At the DFT (PBEsol) level, a neutral Ge-on-S antisite in Ge4SSeTe2 (R3m) (32-atom cell, from the pure elements) shows a formation energy of 1.39 eV.
At the PET-OMAD-S (machine-learned potential) level, a neutral C vacancy (site 3 of 6) in rhombohedral Al₄Hf₂ZrC₆ (#160) (52-atom cell, chemical potentials of the pure elements) shows a formation energy of 0.97 eV.
According to r2SCAN+SOC, a neutral Sc interstitial in orthorhombic Sc₅Sb₄Se (#71) (30-atom cell, chemical potentials of the pure elements) (remark: doubtful: it includes the strain energy of another functional's geometry) has a formation energy of 3.01 eV.
According to optPBE-vdW, a neutral Pd vacancy (site 2 of 3) in Pd3CuZn (Cmcm) (30-atom cell, from the pure elements) (remark: doubtful: it includes the strain energy of another functional's geometry) has a formation energy of 0.95 eV.
According to r2SCAN meta-GGA, a neutral Si vacancy in Ta4AlSi (P4/mcc) (24-atom cell, from the pure elements) has a formation energy of 3.53 eV.
At the r2SCAN meta-GGA level, a neutral vanadium antisite on the W site (site 1 of 2) in trigonal W₂MoVTe₈ (#156) (36-atom cell, chemical potentials of the pure elements) (remark: doubtful: it includes the strain energy of another functional's geometry) shows a formation energy of -0.62 eV.
At the r2SCAN+SOC level, a neutral N vacancy (site 1 of 2) in monoclinic Ga₅AlN₂P₄ (#8) (36-atom cell, chemical potentials of the pure elements) (remark: doubtful: it includes the strain energy of another functional's geometry) shows a formation energy of 2.30 eV.
At the r2SCAN+D4 level, a neutral Se vacancy in tetragonal Cd₆SSe₂Te₃ (#115) (24-atom cell, chemical potentials of the pure elements) shows a formation energy of 2.78 eV.